{"compound": "Be2I3Cl", "space_group": "Cm, No. 8", "method": "r2SCAN+rVV10", "formation energy from the elements [eV atom⁻¹]": -0.89}
{"compound": "Tl2U2SnTe6", "space_group": "C2/m", "method": "r2SCAN+rVV10", "Fermi-level DOS including spin-orbit effects [per eV per atom]": 0.31}